- La3Pt2NiIn3 in P-62m, (10-10) surface, 19.7 Å film: PBEsol surface energy σ 1.2 J m⁻²